Computed values

| crystal | case | theory | lowest Zr–F WBI | max. WBI(Zr–F) | lowest Zr–H2O bond order (Wiberg) | max. WBI(Zr–OH2) |
|---|---|---|---|---|---|---|
| [ZrF₃(H₂O)₅]⁺(aq) | distorted square antiprismatic, singlet | ωB97M-V/SMD//B3LYP-D4 with no outer waters | 0.67 | 0.69 | 0.25 | 0.31 |